DFT results

compound, space group, functional, net magnetic moment μ [μB/atom]
ordered Hf0.8Zr0.2Fe, P4/mmm, DFT-r2SCAN, 0.00
V6Mo5Mn, Immm, DFT-r2SCAN, 0.00
ZrRu5Ga4, P4/mmm, DFT-r2SCAN, 0.08
HfMnFeAl, F-43m, DFT-r2SCAN, 1.01